Calculated properties

crystal & system & functional & remark & result \\
\hline
otherwise unpassivated Si(001)-2×1 surface & band of the Si-Cl stretch of Cl bonded to Si (mixed with the motion of the slab's own bonds; one mode per cell) at the reacting site before the step Cl* + H* → HCl(g) (at the two atoms of one dimer (Si-Cl and Ge-H)), 2.4 nm² per periodic cell & DFT-PBEsol & not checked against measurements & infrared intensity per cell for polarization perpendicular to the surface 17 km/mol \\
β-Si₃N₄(0001) covered with NH₂ (6.0 nm⁻²) and NH (6.0 nm⁻²) & band of the antisymmetric Si-N stretch of NH bonded to two Si (mixed with the bend of NH bonded to two Si; motion of the slab's own bonds; 9 modes per cell), 1.5 nm² per periodic cell & r²SCAN+rVV10 & not checked against measurements & infrared intensity per cell for polarization perpendicular to the surface 35 km/mol \\
(101) surface of α-cristobalite SiO₂ with 4.9 Q³ silanols/nm² & band of the bend of OH bonded to Si (mixed with the Si-O stretch of OH bonded to Si; one mode per cell) at the reacting site before the step O-HfCl3* + H2S → O-HfCl2(SH)* + HCl (earlier: HfCl4 binds at O-H and loses Cl as HCl), 1.6 nm² per periodic cell & DFT-PBEsol & not checked against measurements & infrared intensity per cell for polarization perpendicular to the surface 50 km/mol \\
hydroxyl-terminated monoclinic HfO₂(-111) with 2.3 terminal and 2.3 bridged OH per nm² & band of the skeletal bend at Mo bonded to five C and O (mixed with the skeletal bend at O bonded to C and Hf; the highest in wavenumber of 3 such; one mode per cell) at the reacting site after the step Mo(CO)6 → Mo(CO)5* + CO, 1.3 nm² per periodic cell & rev-vdW-DF2 & not checked against measurements; the product may have lower forms & infrared intensity per cell for polarization perpendicular to the surface 37 km/mol \\
OH-terminated amorphous Al₂O₃ (7.2 OH nm⁻²) & band of the bend of OH bonded to two Al (the 2nd highest in wavenumber of 6 such; one mode per cell), 1.1 nm² per periodic cell & DFT-PBEsol & not checked against measurements; one small patch, and a learned potential made the glass & infrared intensity per cell for polarization perpendicular to the surface 11 km/mol \\
Ge(100)-(2×1) surface made up of H–Ge–Ge–SH dimers with all SH groups on one side of the row & band of the bend of GeH bonded to three Ge (8 modes per cell), 1.3 nm² per periodic cell & DFT-PBEsol & not checked against measurements; rough, from few k-points & integrated IR absorption intensity per cell, summed over both in-plane polarisations 4300 km/mol \\
bare Ru(0001) & band of the rock of CH3 bonded to N (the 3rd highest in wavenumber of 3 such; 2 modes per cell) at the reacting site before the step NMe2* + H* → HNMe2 (earlier: HNMe2 dissociates at a bond to H), 1.0 nm² cell & DFT-PBEsol & not checked against measurements & infrared intensity per cell for polarization perpendicular to the surface 0.1 km/mol \\